Calculated properties

formula & symmetry & functional & result \\
\hline
HfZr$_2$N & Cmc2$_1$ & r2SCAN meta-GGA & Hf 5d PDOS per atom integrated over occupied states 2.7; occupied Hf 5d band centre relative to E$_F$ -1.85 eV; Zr 4d PDOS per atom integrated over occupied states 2.9; occupied Zr 4d band centre relative to E$_F$ -1.60 eV; N 2p PDOS per atom integrated over occupied states 4.1; occupied N 2p band centre relative to E$_F$ -4.89 eV \\
alluaudite-type Na$_3$In$_2$(PO$_4$)$_3$ & - & r2SCAN meta-GGA & In 5s PDOS per atom integrated over occupied states 0.5; normalized first moment of the occupied In 5s projected density of states about the VBM -5.97 eV; In 5p PDOS per atom integrated over occupied states 0.7; normalized first moment of the occupied In 5p projected density of states about the VBM -4.44 eV; P 3p PDOS per atom integrated over occupied states 1.1; normalized first moment of the occupied P 3p projected density of states about the VBM -4.71 eV \\
BaPdGa & C2/m & r2SCAN meta-GGA & Ba 5p PDOS per atom integrated over occupied states 6.0; occupied Ba 5p band centre relative to E$_F$ -13.95 eV; Pd 4d PDOS per atom integrated over occupied states 9.4; occupied Pd 4d band centre relative to E$_F$ -3.14 eV; Ga 4s PDOS per atom integrated over occupied states 1.5; occupied Ga 4s band centre relative to E$_F$ -6.00 eV \\
FeIr$_5$In$_4$ & P4/mmm & r2SCAN meta-GGA & Fe 3d PDOS per atom integrated over occupied states 6.4; occupied Fe 3d band centre relative to E$_F$ -4.03 eV; Ir 5d PDOS per atom integrated over occupied states 8.2; occupied Ir 5d band centre relative to E$_F$ -2.63 eV; In 5s PDOS per atom integrated over occupied states 1.0; occupied In 5s band centre relative to E$_F$ -7.12 eV \\